{"compound": "unsupported 6-cation-layer Hf₀.₅Zr₀.₅O₂ (101) slab cleaved from the tetragonal P42/nmc phase", "system": "indexed on a 3.6 × 3.6 × 5.2 Å cell, Hf and Zr in alternate planes, with 2 H2O taken up on each face, doped with 1 Si for Hf per 45 Å² cell, dopants in the outermost cation layer at the face with the higher vacuum level before doping", "method": "PBEsol on r²SCAN+rVV10 geometries", "remark": "not checked against measurements; sensitive to the arrangement of H", "ΔE_vac(doped) − ΔE_vac(undoped), both taken as the originally higher-E_vac face minus the originally lower one [eV]": -0.20}
{"compound": "freestanding (001)-oriented ZrO₂ thin film 6 cation layers thick, cut from the ferroelectric orthorhombic Pca2_1 phase", "system": "P ∥ c, 1×2 lateral cell, 2 OH⁻ on the positive end and 2 H⁺ on the negative end, 1 Zr replaced by Al and 1 O replaced by F per 53 Å² cell, dopants in cation layer 1 counted from the negative face", "method": "r²SCAN on r²SCAN+rVV10 geometries", "remark": "not checked against measurements; sensitive to the arrangement of H", "change in E_vac(positive polar face) − E_vac(negative polar face) due to doping [eV]": -1.03}